Computed values

With r²SCAN, we obtain for the asymmetric 52.2° Σ75 CSL boundary (3 -4 0)/(2 -11 10) decorated with carbon in NiAl (structure type CsCl) (lowest-energy solute arrangement identified, 1.63 per nm²) (remark: not checked against measurements; the solute changed the boundary's structure) a mean segregation energy E_seg per solute atom referenced to the lowest-energy site in bulk NiAl (negative = favorable) of -2.00 eV.